Calculated properties

formula; space group; functional; mean interband ε2 from 800 to 2500 nm
Er₅Ge₃C; P6₃/mcm, No. 193; r²SCAN; 21